Calculated properties

| compound | space group | system | theory | Seebeck coefficient α at room temperature for 10¹⁹ cm⁻³ electron doping with relaxation time τ ∝ 1/DOS [uV/K] | thermoelectric power for 10¹⁹ holes/cm³ at room temperature in the DOS scattering model [uV/K] |
|---|---|---|---|---|---|
| Al2I3Br3 | P31m | temperature: 300, doping: 19 | scattering in proportion to the density of states in r2SCAN with spin-orbit coupling | -202 | 309 |
| BeICl | No. 15 | temperature: 300, bands: hse06, doping: 19 | Boltzmann transport with scattering in proportion to the density of states (r2SCAN's bands fitted to HSE06's, with spin-orbit coupling) | -192 | 241 |
| niobium pentachloride | No. 12 | temperature: 300, bands: hse06, doping: 19 | Boltzmann transport with scattering in proportion to the density of states (r2SCAN's bands fitted to HSE06's, with spin-orbit coupling) | -426 | 453 |